Computed values

Within rev-vdW-DF2, the WBr₅* + Si* → WBr₄* + SiBr* step on Si-terminated tetragonal WSi₂(112) bearing a Si precoverage of 14.5 atoms per nm² (cell cross-section 1.24 nm^2) (remark: this method missed its lab check on clean surfaces' barriers; the surface itself rearranges; the search may have missed a lower arrangement of the layer; only an estimate, as no saddle converged) is found to have a difference in gas-referenced transition-state energy between the covered and clean surfaces (covered − clean) of 0.81 eV. the reaction Ir(EtCp)(cod)* → Ir(cod)* + (EtCp)* on Ir(211) precovered with 7.7 NH per nm² (1.82 nm² cell, cod: 1,5-cyclooctadiene) was studied in optB88-vdW//rev-vdW-DF2 (remark: the same calculation in rev-vdW-DF2 missed its lab check on clean surfaces' barriers; the saddle has no imaginary mode on a rigid slab; the clean surface was searched harder than the layer; DFT didn't follow the whole path; it binds differently on the clean surface), where its difference in gas-referenced transition-state energy between the covered and clean surfaces (covered − clean) equals 3.43 eV. Within optB88-vdW//rev-vdW-DF2, H₂O₂* dissociation to OOH* + H* on O/Rh(111) with 11.9 O atoms/nm² (cell cross-section 1.01 nm^2) (remark: the same calculation in rev-vdW-DF2 missed its lab check on clean surfaces' barriers; the clean surface's value is doubtful) is found to have a difference in gas-referenced transition-state energy between the covered and clean surfaces (covered − clean) of 0.63 eV. the reaction Mo((CH3)3CN)2Cl2* + O* → Mo(CH3C(CH2)(CH3)N)((CH3)3CN)Cl2* + OH* on Mo(110) precovered with 9.1 O per nm² (cell cross-section 1.75 nm^2) was studied in r2SCAN+rVV10//rev-vdW-DF2 (remark: the same calculation in rev-vdW-DF2 missed its lab check on clean surfaces' barriers; the clean surface's cell may differ in width), where its difference in gas-referenced transition-state energy between the covered and clean surfaces (covered − clean) equals 2.35 eV. N₂O(a) → NO(a) + N(a) on Ru(0001) precovered with 1.3 2,3-dimethylbutadiene/nm² (1.59 nm² cell, dmbd: 2,3-dimethylbutadiene) was studied in r2SCAN+rVV10//rev-vdW-DF2 (remark: the same calculation in rev-vdW-DF2 missed its lab check on clean surfaces' barriers; the clean surface's value is doubtful; the clean surface's cell may differ in width; the top lies below the separated reactants or products), where its difference in gas-referenced transition-state energy between the covered and clean surfaces (covered − clean) equals -0.18 eV. Within r2SCAN+rVV10//rev-vdW-DF2, the dissociation of adsorbed Ni(PF₃)₄ into adsorbed Ni(PF₃)₃ and PF₃ on the Ni/Si-terminated NiSi(111) surface bearing 2.6 H atoms per nm² (cell cross-section 1.54 nm^2) (remark: the same calculation in rev-vdW-DF2 missed its lab check on clean surfaces' barriers; the clean surface was searched harder than the layer) is found to have a difference in gas-referenced transition-state energy between the covered and clean surfaces (covered − clean) of 0.57 eV. the reaction Co(tmeda)Cl2* → CoCl2* + tmeda* on Si-terminated CoSi2(111) precovered with 8.1 Cl per nm² (1.49 nm² cell, tmeda: tetramethylethylenediamine) was studied in r2SCAN+rVV10//rev-vdW-DF2 (remark: the same calculation in rev-vdW-DF2 missed its lab check on clean surfaces' barriers; the surface itself rearranges; the clean surface was searched harder than the layer; only an estimate, as no saddle converged; it binds differently on the clean surface), where its difference in gas-referenced transition-state energy between the covered and clean surfaces (covered − clean) equals 2.93 eV. Within r2SCAN+rVV10//rev-vdW-DF2, the SiH₃N(CH₃)₂* → SiH₂N(CH₃)₂* + H* step on Ni-terminated δ-Ni₂Si(100), indexed with b < a < c, at an Si precoverage of 13.4 nm⁻² (cell cross-section 1.05 nm^2) (remark: the same calculation in rev-vdW-DF2 missed its lab check on clean surfaces' barriers; the surface itself rearranges; it binds differently on the clean surface) is found to have a difference in gas-referenced transition-state energy between the covered and clean surfaces (covered − clean) of 1.67 eV.